Formula & Space group & Functional & Calculated band gap [eV] \\
\hline
In3GaAs3Bi & #160 & HSE06 hybrid DFT & 0.0 \\